{"compound": "the reaction CHCCHCCCHCO* → CHCCHCCCH* + CO* on Ru(10-11)", "method": "r2SCAN+rVV10//rev-vdW-DF2", "remark": "not checked against measurements", "reaction energy (each species adsorbed separately) [eV]": -0.30}
{"compound": "the reaction AlCl3* → AlCl2* + Cl* on Mo(321)", "method": "rev-vdW-DF2", "remark": "this method puts whole depositions too far uphill", "reaction energy (each species adsorbed separately) [eV]": -0.72}